Simulation summary

La2Bi (space group I4/mmm), +2.25% biaxial strain in the (001) plane, other dimensions held / DFT (PBEsol) / mean distance to the closest neighbouring atom: 3.362 Å / distance from bismuth to the closest atom in its first coordination shell: 3.371 Å / longest Bi–neighbour distance in the first coordination sphere: 3.466 Å
PbMg2SeTe2 (space group Imm2), +2% uniaxial strain along [010], other dimensions held / SCAN / calculated smallest valence-to-conduction band gap at the same k-point: 1.877 eV